DFT results

ScKTe2 [P-421m] was studied in PBEsol, where its hole mass (harmonic mean over directions) equals 0.561 m_e.
Within PBEsol, ordered K2.5Rb0.5TeF [I4/mmm] is found to have a hole mass (harmonic mean over directions) of 0.627 m_e, a shear modulus (Hill average) of 14.62 GPa, a Young's modulus (Hill average) of 35.93 GPa, a highest zone-centre vibration of the computed cell of 230.7 cm⁻¹, an energy of mixing from Rb3TeF and K3TeF in the Pm-3m structure of 3.796 meV/atom and a Poisson's ratio (Hill average) of 0.229.
LaY3Se8 [Cm] was studied in HSE06, where its hole mass (harmonic mean over directions) equals 0.877 m_e, its shear modulus (Hill average) equals 23.15 GPa, its Young's modulus (Hill average) equals 61.56 GPa, its highest zone-centre vibration of the computed cell equals 294.5 cm⁻¹, its Poisson's ratio (Hill average) equals 0.330 and its longitudinal speed of sound in a polycrystal equals 4.174 km/s.
ordered PbSnTe0.5S0.5Se [Pm] was studied in HISS, where its hole mass (harmonic mean over directions) equals 0.134 m_e.
Within LDA, ordered Sn0.2Si0.8C [Imm2] is found to have a hole mass (harmonic mean over directions) of 0.588 m_e.
Within r2SCAN, Cs2ZrBr3Cl3 [P1] (remark: doubtful) is found to have a hole mass (harmonic mean over directions) of 1.958 m_e.
Au3TaTe4 [P-43m] was studied in r2SCAN, where its hole mass (harmonic mean over directions) equals 0.307 m_e, its shear modulus (Hill average) equals 16.82 GPa, its Young's modulus (Hill average) equals 42.45 GPa, its elastic constant C11 equals 52.97 GPa and its elastic constant C12 equals 18.07 GPa.
Within LDA, MgCdZnTe3 [R3m] is found to have a hole mass (harmonic mean over directions) of 0.239 m_e.
ZnHfS2O [Cc] was studied in PBEsol+U, where its hole mass (harmonic mean over directions) equals 0.553 m_e.
CaMgSe2 [P4/mmm] was studied in GLLB-SC, where its hole mass (harmonic mean over directions) equals 0.437 m_e.
Within MGGAC, BaSiTe3 [C2/m] (remark: doubtful) is found to have a hole mass (harmonic mean over directions) of 0.602 m_e.
Within r2SCAN, Cs2SrHgCl6 [Fm-3m] (remark: doubtful: two programs disagree under PBEsol) is found to have a hole mass (harmonic mean over directions) of 0.941 m_e.
CsSnH [Ama2] was studied in AM05, where its hole mass (harmonic mean over directions) equals 1.859 m_e, its shear modulus (Hill average) equals 6.17 GPa, its Young's modulus (Hill average) equals 15.64 GPa, its Poisson's ratio (Hill average) equals 0.268 and its longitudinal speed of sound in a polycrystal equals 2.177 km/s.
Within r2SCAN, Bi4As2Se3 [P-3m1] is found to have a hole mass (harmonic mean over directions) of 0.629 m_e.
Within optB88-vdW, ordered GeTe0.5SSe0.5 [Cm] is found to have a hole mass (harmonic mean over directions) of 1.426 m_e.
PbCdSe2 [P-4m2] was studied in rVV10+SOC, where its hole mass (harmonic mean over directions) equals 0.675 m_e.
Within SOGGA, Mg3BAsO3 [P63/mmc] is found to have a hole mass (harmonic mean over directions) of 0.184 m_e.
SrCaS2 [R-3m] was studied in PBEsol, where its hole mass (harmonic mean over directions) equals 0.486 m_e, its shear modulus (Hill average) equals 37.56 GPa, its Young's modulus (Hill average) equals 92.42 GPa, its elastic constant C11 equals 103.8 GPa and its elastic constant C12 equals 29.69 GPa.
Au2CaSnSe2Te2 [C2] was studied in r2SCAN, where its hole mass (harmonic mean over directions) equals 0.831 m_e.
Within r2SCAN+rVV10, InGaAl3P5 [R3m] is found to have a hole mass (harmonic mean over directions) of 0.359 m_e.
MgTl2Cl4 [C2/m] was studied in TASK, where its hole mass (harmonic mean over directions) equals 1.141 m_e.
Within mBEEF, MgAl2GeN4 [Pm] is found to have a hole mass (harmonic mean over directions) of 1.198 m_e.
Within LAK, ordered Sc0.5In0.5N [P3m1] (remark: doubtful) is found to have a hole mass (harmonic mean over directions) of 1.313 m_e.
Within PBEsol, Mg4CdZnO6 [C2/m] is found to have a hole mass (harmonic mean over directions) of 1.018 m_e, a shear modulus (Hill average) of 84.36 GPa, a Young's modulus (Hill average) of 214.7 GPa, a Poisson's ratio (Hill average) of 0.272 and a longitudinal speed of sound in a polycrystal of 7.263 km/s.